Calculated properties

bixbyite In2O3 in Ia-3, V_In–Mg_In center, on In bonded to 6 O at 2.18 Å on average and In bonded to 6 O at 2.19 Å on average, magnetization 2 μB per cell at charge 0 and 1 μB per cell at charge -1 | DFT (r2SCAN) (remark: such barriers missed their lab check, and real ones can be far lower) | height of the crossing point above the initial-state minimum in the configuration coordinate diagram, electron capture at q = 0: 0.09 eV
monoclinic HfO2, H_i–Y_Hf center, spin magnetic moments of 0 and 1 μB in charge states 0 and -1, respectively | HISS (remark: one charge is never the lowest (negative U); from an extrapolated curve; such barriers missed their lab check, and real ones can be far lower) | height of the crossing point above the initial-state minimum in the configuration coordinate diagram, electron capture at q = 0: 0.14 eV | Marcus-theory energy barrier to electron capture, initial charge 0: 0.16 eV
diamond cubic Si, Cd_Si center, spin magnetic moments of 3 and 2 μB in charge states +1 and 0, respectively | DD-r2SCAN (remark: the spin is unsure; from an extrapolated curve; such barriers missed their lab check, and real ones can be far lower) | height of the crossing point above the initial-state minimum in the configuration coordinate diagram, electron capture at q = +1: 1.25 eV | classical hole trapping barrier from configuration-coordinate potential energy curves, defect charge 0 before capture: 0.01 eV
A-La2O3, N_O center, spin magnetic moments of 1 and 0 μB in charge states 0 and -1, respectively | DD-r2SCAN (remark: the host also self-traps holes; such barriers missed their lab check, and real ones can be far lower) | classical hole trapping barrier from configuration-coordinate potential energy curves, defect charge -1 before capture: 1.26 eV | hole capture barrier from Marcus theory (initial charge state -1): 1.13 eV
4H-SiC, H_i–V_Si center, at the h site of Si, total magnetic moment 2 μ_B for q = -1 and 1 μ_B for q = -2, metastable configuration for q = -2 | DFT (r2SCAN) (remark: the spin is unsure; from an extrapolated curve; such barriers missed their lab check, and real ones can be far lower) | height of the crossing point above the initial-state minimum in the configuration coordinate diagram, electron capture at q = -1: 0.16 eV
low quartz (SiO2), Ge_Si–B_Si center, μ_tot(q = -2) = 1 μB, μ_tot(q = -3) = 0 μB, q = -3 in a metastable atomic configuration | HISS (remark: one charge is never the lowest (negative U); the pair isn't bound at some charges; an unsure charge correction; one vibration describes it poorly; such barriers missed their lab check, and real ones can be far lower) | height of the crossing point above the initial-state minimum in the configuration coordinate diagram, electron capture at q = -2: 0.44 eV | Marcus-theory energy barrier to electron capture, initial charge -2: 0.17 eV
cubic Y2O3 in Ia-3, vanadium (V, which isn't a vacancy) on Y's site, on the Y site with 6 O neighbours at a mean 2.28 Å, net spin 2 μB at charge 0 and 3 μB at charge -1 | HISS (remark: such barriers missed their lab check, and real ones can be far lower) | height of the crossing point above the initial-state minimum in the configuration coordinate diagram, electron capture at q = 0: 0.05 eV | Marcus-theory energy barrier to electron capture, initial charge 0: 0.04 eV
zinc-blende GaAs in F-43m, Ta_i center, spin magnetic moments of 2 and 1 μB in charge states +1 and 0, respectively | hybrid DFT (HSE06) (remark: such barriers missed their lab check, and real ones can be far lower) | height of the crossing point above the initial-state minimum in the configuration coordinate diagram, electron capture at q = +1: 0.03 eV | Marcus-theory energy barrier to electron capture, initial charge +1: 0.03 eV | hole capture barrier from Marcus theory (initial charge state 0): 1.51 eV
h-BN in P63/mmc, vacancy of N, net spin 1 μB at charge 0 and 0 μB at charge -1 | hybrid DFT (HSE06) (remark: such barriers missed their lab check, and real ones can be far lower) | height of the crossing point above the initial-state minimum in the configuration coordinate diagram, electron capture at q = 0: 0.31 eV | Marcus-theory energy barrier to electron capture, initial charge 0: 0.12 eV
monoclinic ZrO2 in P2_1/c, O_i center, spin magnetic moments of 0 and 1 μB in charge states 0 and -1, respectively | DFT (r2SCAN) (remark: a lower electronic state was found; one charge is never the lowest (negative U); one vibration describes it poorly; the host also self-traps holes; such barriers missed their lab check, and real ones can be far lower) | classical hole trapping barrier from configuration-coordinate potential energy curves, defect charge -1 before capture: 0.03 eV
hexagonal GaN, V_N–S_N center, spin magnetic moments of 1 and 0 μB in charge states +1 and 0, respectively | HISS (remark: such barriers missed their lab check, and real ones can be far lower) | height of the crossing point above the initial-state minimum in the configuration coordinate diagram, electron capture at q = +1: 0.03 eV | Marcus-theory energy barrier to electron capture, initial charge +1: 0.03 eV | classical hole trapping barrier from configuration-coordinate potential energy curves, defect charge 0 before capture: 2.16 eV | hole capture barrier from Marcus theory (initial charge state 0): 1.44 eV
beta-Ga2O3 in C2/m, V_Ga–N_O center, mean bond lengths 1.84 Å to the 4 O neighbours of the Ga site and 1.87 Å to the 3 Ga neighbours of the O site, net magnetization 1 μB at charge -1 and 0 μB at charge -2, metastable configuration of charge -1 | DD-r2SCAN (remark: one charge is never the lowest (negative U); such barriers missed their lab check, and real ones can be far lower) | height of the crossing point above the initial-state minimum in the configuration coordinate diagram, electron capture at q = -1: 0.06 eV | Marcus-theory energy barrier to electron capture, initial charge -1: 0.07 eV
HfZrO4 in Pc, Si_Hf center, spin magnetic moments of 1 and 0 μB in charge states +1 and 0, respectively | DD-r2SCAN (remark: it has rearranged away from the named sites; the host also self-traps holes; from an extrapolated curve; such barriers missed their lab check, and real ones can be far lower) | classical hole trapping barrier from configuration-coordinate potential energy curves, defect charge 0 before capture: 0.00 eV | hole capture barrier from Marcus theory (initial charge state 0): 0.00 eV
rutile TiO2, Os_Ti center, spin magnetic moments of 1 and 2 μB in charge states +3 and +2, respectively | DFT (r2SCAN) (remark: depends on the cell's size; the host also self-traps holes; from an extrapolated curve; such barriers missed their lab check, and real ones can be far lower) | classical hole trapping barrier from configuration-coordinate potential energy curves, defect charge +2 before capture: 0.01 eV
alpha-Al2O3 in R-3c, Si on Al's site next to interstitial H, net spin 1 μB at charge +1 and 0 μB at charge 0, in a metastable form at charge 0 | DFT (r2SCAN) (remark: one charge is never the lowest (negative U); from an extrapolated curve; such barriers missed their lab check, and real ones can be far lower) | classical hole trapping barrier from configuration-coordinate potential energy curves, defect charge 0 before capture: 0.29 eV
tetragonal SrTiO3 in I4/mcm, Cr_Ti center, spin magnetic moments of 2 and 3 μB in charge states 0 and -1, respectively | hybrid DFT (HSE06) (remark: the carrier changes its orbital on the way; depends on the cell's size; may include a distortion of the host itself; from an extrapolated curve; such barriers missed their lab check, and real ones can be far lower) | classical hole trapping barrier from configuration-coordinate potential energy curves, defect charge -1 before capture: 0.01 eV